Computed values

| Crystal | Space group | System | Functional | E_vac − E_CBM [eV] |
|---|---|---|---|---|
| GaInNAs(11-20) slab | P3m1 | 5.6 Å film | LDA | 4.77 |